Simulation summary

adsorbed layer of SiH<sub>3</sub> on Si-terminated MnP-type RhSi(011), indexed with b < a < c, surface cell area 1.58 nm² by optB88-vdW//rev-vdW-DF2 (remark: not checked against measurements; at best metastable in rev-vdW-DF2) => ΔE<sub>f</sub> per adsorbate at 0.6 nm^-2 vs. SiH<sub>4</sub>(g) and H<sub>2</sub>(g), mean -1.03 eV, ΔE<sub>f</sub> per adsorbate at 8.2 nm^-2 vs. SiH<sub>4</sub>(g) and H<sub>2</sub>(g), mean -0.57 eV, ΔE<sub>f</sub> per adsorbate at 8.8 nm^-2 vs. SiH<sub>4</sub>(g) and H<sub>2</sub>(g), mean -0.50 eV
N,N'-dimethylacetamidinate on NiAl(110) with mixed Al–Ni termination, 0.94 nm² cell, Me-amd: N,N'-dimethylacetamidinate by r2SCAN+rVV10//rev-vdW-DF2 (remark: not checked against measurements) => mean formation energy per adsorbate at 1.1 per nm², referenced to CH<sub>4</sub>(g), NH<sub>3</sub>(g) and H<sub>2</sub>(g) 3.71 eV, mean formation energy per adsorbate at 2.1 per nm², referenced to CH<sub>4</sub>(g), NH<sub>3</sub>(g) and H<sub>2</sub>(g) 3.76 eV, mean formation energy per adsorbate at 3.2 per nm², referenced to CH<sub>4</sub>(g), NH<sub>3</sub>(g) and H<sub>2</sub>(g) 3.91 eV, mean formation energy per adsorbate at 4.3 per nm², referenced to CH<sub>4</sub>(g), NH<sub>3</sub>(g) and H<sub>2</sub>(g) 4.31 eV
an adlayer of CH3O on Si-terminated Mo5Si3(110), 1.01 nm² cell by optB88-vdW//rev-vdW-DF2 (remark: not checked against measurements; the surface itself rearranges; at best metastable in rev-vdW-DF2; may be far too high, as forms that rebuild the surface were set aside) => mean formation energy per adsorbate at 13.9 per nm², referenced to CH<sub>4</sub>(g), H<sub>2</sub>O(g) and H<sub>2</sub>(g) 1.09 eV
SiH<sub>3</sub>(ads) layer on TiSi(210) (Si-term., b < c < a), surface cell area 0.97 nm² by optB88-vdW//rev-vdW-DF2 (remark: not checked against measurements) => ΔE<sub>f</sub> per adsorbate at 8.2 nm^-2 vs. SiH<sub>4</sub>(g) and H<sub>2</sub>(g), mean -0.34 eV
layer of Cl adatoms on the (111) surface of NiSi with mixed Ni-Si termination, surface cell area 1.16 nm² by optB88-vdW//rev-vdW-DF2 (remark: not checked against measurements; the surface itself rearranges; may be far too high, as forms that rebuild the surface were set aside) => average formation energy per adsorbate at a coverage of 12.1 nm⁻², relative to gas-phase Cl<sub>2</sub> -1.41 eV
an adlayer of OH on Si-terminated C49-TiSi2(021) (axes a < c < b), 1.36 nm² cell by rev-vdW-DF2 (remark: not checked against measurements; the surface itself rearranges; may be far too high, as forms that rebuild the surface were set aside) => ΔE<sub>f</sub> per adsorbate at 13.3 nm^-2 vs. H<sub>2</sub>O(g) and H<sub>2</sub>(g), mean -1.11 eV
NH/Pt(111), surface cell area 1.29 nm² by r2SCAN+rVV10//rev-vdW-DF2 (remark: the surface itself rearranges) => ΔE<sub>f</sub> per adsorbate at 9.3 nm^-2 vs. NH<sub>3</sub>(g) and H<sub>2</sub>(g), mean 0.96 eV, ΔE<sub>f</sub> per adsorbate at 11.7 nm^-2 vs. NH<sub>3</sub>(g) and H<sub>2</sub>(g), mean 1.19 eV
an adlayer of Cp on W(110), 1.78 nm² cell by rev-vdW-DF2 (remark: not checked against measurements) => ΔE<sub>f</sub> per adsorbate at 0.6 nm^-2 vs. CH<sub>4</sub>(g) and H<sub>2</sub>(g), mean 3.50 eV, ΔE<sub>f</sub> per adsorbate at 1.1 nm^-2 vs. CH<sub>4</sub>(g) and H<sub>2</sub>(g), mean 3.53 eV, ΔE<sub>f</sub> per adsorbate at 1.7 nm^-2 vs. CH<sub>4</sub>(g) and H<sub>2</sub>(g), mean 3.56 eV, ΔE<sub>f</sub> per adsorbate at 2.2 nm^-2 vs. CH<sub>4</sub>(g) and H<sub>2</sub>(g), mean 3.57 eV, ΔE<sub>f</sub> per adsorbate at 2.8 nm^-2 vs. CH<sub>4</sub>(g) and H<sub>2</sub>(g), mean 3.60 eV, ΔE<sub>f</sub> per adsorbate at 3.4 nm^-2 vs. CH<sub>4</sub>(g) and H<sub>2</sub>(g), mean 3.75 eV